| compound | symmetry | system | theory | remark | result |
|---|---|---|---|---|---|
| Ta2CSeS | P63mc | - | r2SCAN+rVV10 | - | magnetic moment per atom 0.0 μ_B/atom |
| YSi<sub>3</sub>(0001) surface | R-3m, no. 166 | - | r2SCAN+rVV10 | - | work function 4.6 eV |
| Ca5Al6V4O24 | I4122 | - | r2SCAN | - | magnetic moment per atom 0.0 μ_B/atom |
| CsGdO2 | P63/mmc | - | r2SCAN | - | formation energy -2.8 eV per atom |
| GdCuCd<sub>7</sub>Zn<sub>7</sub>Te<sub>8</sub>Se<sub>8</sub> | Cm, no. 8 | - | r2SCAN+rVV10 | - | formation energy -0.7 eV per atom |
| Mn<sub>4</sub>O<sub>7</sub> | R-3, no. 148 | - | r2SCAN+U | - | maximum local moment m<sub>max</sub> 4.10 μB; J<sub>s</sub> 0.00 T; energy advantage of parallel spin alignment over the best alternative arrangement -10 meV per magnetic atom |
| Gd<sub>7</sub>HfV<sub>7</sub>SiO<sub>32</sub> | Fmm2, no. 42 | - | HSE06 | - | formation energy -3.1 eV per atom |
| Pb<sub>4</sub>Pt<sub>3</sub>Sn<sub>5</sub>O<sub>24</sub>(201) surface | P2, no. 3 | - | r2SCAN+rVV10 | - | surface formation energy 1.3 J/m^2 |
| Li<sub>3</sub>Cu(C<sub>6</sub>H<sub>4</sub>O<sub>3</sub>N)<sub>4</sub>·4H<sub>2</sub>O | P1, no. 1 | - | r2SCAN+D4 | - | K<sub>0</sub> 20 GPa |
| MgCdSn<sub>2</sub>As<sub>4</sub> | I-4, no. 82 | germanium-on-arsenic substitution | the study of a defect (r2SCAN+rVV10, along one configuration coordinate) | - | defect electron-phonon coupling strength (Huang-Rhys S) 5.6; width of the acceptor-related luminescence band at room temperature 0.19 eV |
| RbLiO(10-11) surface | P6<sub>3</sub>/mmc, no. 194 | - | HSE06, as a correction to r2SCAN | - | HSE06 electron affinity -2.05 eV; HSE06 E<sub>vac</sub> − E<sub>VBM</sub> at the most stable surface 1.79 eV |
| Nd<sub>3</sub>BeAlS<sub>7</sub> | P6<sub>3</sub>, no. 173 | - | DD-r2SCANH | 4f levels left out | calculated band gap 3.4 eV |